Within r2SCAN, Co$_{2}$FeS$_{4}$ [No. 74] is found to have a volume of 15.9 Å³/atom.
Cu$_{2}$NiMnO$_{4}$ [No. 10] was studied in r2SCAN+U, where its volume equals 10.8 Å³/atom.
Within r2SCAN with spin-orbit coupling, Tl$_{2}$CdSnTe$_{4}$ [No. 121] is found to have an inversion energy by r2SCAN (negative if inverted) of 1.16 eV.
Experiment gives KVCl3 (phase not stated) a formation enthalpy of -235.1 kcal/mol. KVCl$_{3}$ [No. 62] was studied in r2SCAN+rVV10, where its formation energy equals -2.01 eV/atom.